Computed values

vdW-DF2 run on EtCOOH adsorbed on bare Cu(111), molecular adsorption, coverage 1.14 nm⁻² finished: shortest adsorbate–surface O–Cu distance = 2.29 Å